Computed values

## the reaction CH3NC(CH3)NCH* → CH3CNCH3* + HCN* on Ru(10-11)
r2SCAN+rVV10//rev-vdW-DF2 results
remark: the same calculation in rev-vdW-DF2 missed its lab check
transition-state energy relative to the adsorbed reactant: 0.57 eV